Computed values

hexagonal GaN, defect pair of In on the Ga site and the F interstitial (In<sub>Ga</sub>–F<sub>i</sub>), charge 0, spin 1/2, about C1 symmetry, nucleus: Ga with 4 N at 1.90 to 1.93 Å, 1.9 Å from the atom with the most spin | HSE (remark: this charge is never the stable one; the isotropic part lacks core polarization) | isotropic ⁶⁹Ga hyperfine coupling a: -107 MHz | axial ⁶⁹Ga hyperfine coupling b (A∥ = a + 2b): 1.63 MHz
orthorhombic antipolar HfO<sub>2</sub> (space group No. 61, Pbca) containing yttrium on 6.25% of its cation sites and charge-balancing oxygen vacancies on 1.56% of its O sites, coherent with the (111) plane of the polar phase at -2% biaxial strain, in its own most stable orientation, one SQS supercell (Hf<sub>30</sub>Y<sub>2</sub>O<sub>63</sub>) | HSE06 on r2SCAN+rVV10 geometries (remark: not checked against measurements) | energy relative to the polar Pca21 film: -10.4 meV per formula unit
hydroxylated rutile SnO<sub>2</sub>(110) slab, 4.7 terminal OH and 4.7 μ-OH per nm², C atom (in C2H6In; bonded to 3 H and In; one of 2 alike) of the adsorbed product of the step O-H* + InMe3 → O-InMe2* + CH4, 0.78 nm⁻² coverage | HSE06 ΔSCF on r2SCAN+rVV10 geometries (remark: not checked against measurements; the product may have lower forms) | core-level C 1s binding-energy shift (relative to C bonded to 3 H and In in gaseous InMe3): -0.55 eV
β-Si3N4(0001) with 6.0 Cl and 6.0 NH per nm², recoil ejection of SiCl from the surface, kick along the outward normal to the group SiCl as a whole, which has 3 Si-N bonds to the surface and whose Si lies 1.80 Å below the highest atom, 1.50 nm² cell at 0 K | r2SCAN molecular dynamics (remark: not checked against measurements; it's so stretched that it may come apart) | outward kinetic energy left to the SiCl once it has escaped (estimated after a recoil of 35.09 eV): 14.11 eV